Calculated properties

When tantalum incorporated on the silver sublattice (TaAg) in CuAl2-type In₂Ag (sublattice concentration 1/8) is calculated with LDA, the density of electronic states g(E) within roughly 0.4 eV on either side of the Fermi level is 0.480 states/eV per atom.

When niobium incorporated on the molybdenum sublattice (NbMo) (next to 1 Mo and 7 Ta) in Mo₃Ta₄ (R3m) (sublattice concentration 1/12) is calculated with r2SCAN+SOC, the density of electronic states g(E) within roughly 0.4 eV on either side of the Fermi level is 0.866 states/eV per atom.

We ran PBEsol on Ni₃Si (Pm3̄m) and found that its density of electronic states g(E) within roughly 0.4 eV on either side of the Fermi level is 0.635 states/eV per atom.

We ran HSE06 on Al substituting for Si in Ti5Si2Bi (Fmmm) (1 in 8) and found that its density of electronic states g(E) within roughly 0.4 eV on either side of the Fermi level is 0.722 states/eV per atom.

We ran r2SCAN+SOC on a neutral Au vacancy in Zr6AuAg (I4/mmm) (32-atom cell) and found that its density of electronic states g(E) within roughly 0.4 eV on either side of the Fermi level is 0.836 states/eV per atom.

We ran TM on Ti substituting for Cu in theta-Al2Cu (I4/mcm) (25% Ti) and found that its density of electronic states g(E) within roughly 0.4 eV on either side of the Fermi level is 0.433 states/eV per atom.

We ran r2SCAN on Ti3W3Al2 (R32) and found that its density of electronic states g(E) within roughly 0.4 eV on either side of the Fermi level is 0.968 states/eV per atom.

When neutral scandium on the barium site (ScBa) in ScBaP (P4/nmm) (24 atoms/cell) is calculated with HSE06, the density of electronic states g(E) within roughly 0.4 eV on either side of the Fermi level is 0.609 states/eV per atom.

When Zr substituting for La in Ba3Mg4La (P4/mmm) (1 in 4) is calculated with BLYP, the density of electronic states g(E) within roughly 0.4 eV on either side of the Fermi level is 0.958 states/eV per atom.

When Sc₈Ge₃BiTe₄ (R3̄m) is calculated with PBEsol, the density of electronic states g(E) within roughly 0.4 eV on either side of the Fermi level is 0.280 states/eV per atom.

When TaVAl (Imma) is calculated with r2SCAN, the density of electronic states g(E) within roughly 0.4 eV on either side of the Fermi level is 0.760 states/eV per atom.

When tungsten incorporated on the cobalt sublattice (WCo) in Co₃Si (P6₃/mmc) (sublattice concentration 1/18) is calculated with r2SCAN+rVV10, the density of electronic states g(E) within roughly 0.4 eV on either side of the Fermi level is 0.985 states/eV per atom.

We ran r2SCAN on Au substituting for Ni (site 3 of 4) in Ni5Sb2 (P-1) (1 in 20) (remark: doubtful: the cells may differ in a second way, such as a distortion that only some of them made, so their differences needn't come from the stated change) and found that its density of electronic states g(E) within roughly 0.4 eV on either side of the Fermi level is 0.711 states/eV per atom.

When PtMoHf₂Si₂ (Pmn2₁) is calculated with r2SCAN+rVV10, the density of electronic states g(E) within roughly 0.4 eV on either side of the Fermi level is 0.511 states/eV per atom.

We ran r2SCAN+rVV10 on Y₄ON (F222) and found that its density of electronic states g(E) within roughly 0.4 eV on either side of the Fermi level is 0.682 states/eV per atom.

When Au₂IrMg₃ (P4/mmm) is calculated with r2SCAN+SOC, the density of electronic states g(E) within roughly 0.4 eV on either side of the Fermi level is 0.308 states/eV per atom.

When AlGa₃N₂As₂ (P1) is calculated with r2SCAN (remark: doubtful: the average over energy may be far from the value at the Fermi level itself, and can even change the other way), the density of electronic states g(E) within roughly 0.4 eV on either side of the Fermi level is 0.075 states/eV per atom.

We ran HISS on a neutral molybdenum vacancy defect (VMo) in AlMo₂ (P3̄m1) (27 atoms/cell) and found that its density of electronic states g(E) within roughly 0.4 eV on either side of the Fermi level is 0.377 states/eV per atom.

When RhCo₂Fe₅ (I4/mmm) is calculated with r2SCAN, the density of electronic states g(E) within roughly 0.4 eV on either side of the Fermi level is 0.340 states/eV per atom, the spin polarisation of the electronic states near the Fermi level is -20.76 %, the G_H is 111.3 GPa, the isotropic Young's modulus in the Voigt–Reuss–Hill (VRH) scheme is 282.8 GPa, the maximum zone-centre vibrational frequency of the computational cell is 320.8 1/cm and the largest atomic spin magnetic moment is 3.085 μB.

We ran OFR2 on NiAs-type TiSe and found that its density of electronic states g(E) within roughly 0.4 eV on either side of the Fermi level is 0.699 states/eV per atom.

We ran SG4 on Ca substituting for Mg in MgRu2Al3 (P4/mmm) (1 in 9) (remark: doubtful) and found that its density of electronic states g(E) within roughly 0.4 eV on either side of the Fermi level is 0.299 states/eV per atom.

When lutetium incorporated on the yttrium sublattice (LuY) in ZnRh₂Y₃Mg₃ (P31m) (sublattice concentration 1/9) is calculated with HSE06, the density of electronic states g(E) within roughly 0.4 eV on either side of the Fermi level is 0.532 states/eV per atom.

When neutral iron on the nickel site (FeNi) (site 6 of 9) in Ni₉PdCo₃Fe₃ (Pm) (32 atoms/cell) is calculated with HISS, the density of electronic states g(E) within roughly 0.4 eV on either side of the Fermi level is 0.224 states/eV per atom, the spin polarisation of the electronic states near the Fermi level is -15.04 %, the cell spin magnetic moment is 48.22 μB and the largest atomic spin magnetic moment is 3.438 μB.

When a neutral scandium vacancy defect (VSc) (site 2 of 2) in SnSc₄C₂Se (P6̄m2) (32 atoms/cell) is calculated with HSE06 (remark: doubtful: the average over energy may be far from the value at the Fermi level itself, and can even change the other way), the density of electronic states g(E) within roughly 0.4 eV on either side of the Fermi level is 0.188 states/eV per atom.

We ran optB88-vdW on Mo₃Ta₃Hf₂C₈ (P1) and found that its density of electronic states g(E) within roughly 0.4 eV on either side of the Fermi level is 0.309 states/eV per atom.

We ran LDA on germanium incorporated on the carbon sublattice (GeC) in Ti₄C₂PSe (P6̄m2) (sublattice concentration 1/8) and found that its density of electronic states g(E) within roughly 0.4 eV on either side of the Fermi level is 0.457 states/eV per atom.

When a neutral calcium vacancy defect (VCa) in Al₂LaCaSi₂ (P3̄m1) (24 atoms/cell) is calculated with PBEsol, the density of electronic states g(E) within roughly 0.4 eV on either side of the Fermi level is 0.465 states/eV per atom.

When lithium incorporated on the palladium sublattice (LiPd) in Pd₂PtMg₃ (P4/mmm) (Li doping level: 25%) is calculated with PBEsol, the density of electronic states g(E) within roughly 0.4 eV on either side of the Fermi level is 0.359 states/eV per atom.

When zinc incorporated on the gold sublattice (ZnAu) in AuBaGe (P6₃/mmc) (sublattice concentration 1/8) is calculated with PBEsol, the density of electronic states g(E) within roughly 0.4 eV on either side of the Fermi level is 0.701 states/eV per atom.

We ran r2SCAN+SOC on antimony incorporated on the silicon sublattice (SbSi) in Zr₃GeSi (C2/m) (sublattice concentration 1/6) and found that its density of electronic states g(E) within roughly 0.4 eV on either side of the Fermi level is 0.665 states/eV per atom.

We ran r2SCAN+SOC on Sc₂SbBi (Pbcm) and found that its density of electronic states g(E) within roughly 0.4 eV on either side of the Fermi level is 0.260 states/eV per atom.

When a neutral Pt vacancy (site 4 of 5) in Y3Pt12Ga (P4/mmm) (32-atom cell) is calculated with PBEsol, the density of electronic states g(E) within roughly 0.4 eV on either side of the Fermi level is 0.590 states/eV per atom.